Simulation summary

DFT-HSE06 predicts that scheelite-type barium tungsten oxide in I4_1/a, No. 88 has a mean atomic volume of 17 Å^3/atom.
DFT-r2SCAN gives monoclinic As2Mn2Zn in P2/m, No. 10 a largest atom-resolved magnetic moment of 4.09 μB, a saturation magnetic polarisation Js of 0.00 T and an energy gain of the FM state over the most stable alternative spin configuration of -293 meV per magnetic atom.